DFT-HSE06 gives Nb1 P2 Ta1 [Pmm2, No. 25] (+0.75% biaxial strain in the (010) plane) a calculated E_gap of 0.00 eV.